[r²SCAN on r²SCAN+rVV10 geometries] borophosphosilicate glass with three B and two P to 14 Si (modelled as Si28B6P4O75), reaction P=O + NH3 → P(NH2)-OH of one molecule with one P=O bond, at one 1.45 Å bond picked for a low transition state, with the attacked P bonded to O at 1.45, O at 1.56, O at 1.57 and O at 1.58 Å, and the double bond's O to P at 1.45 Å, the 1st of 2 such (remark: not checked against measurements; the glass is a bond-switching model): reactant complex energy with respect to the isolated molecule and the empty glass = -0.33 eV
[DFT (r2SCAN)] silicon (Si) (#227), ordered alloy with boron at a site fraction x = 1/32 on the silicon sublattice, neutral Si31B cell of symmetry I-43m, in tension along [111], other stresses relaxed (remark: past the peak, where the crystal may have given way): volume change at 17.2% tensile strain = 13.4 %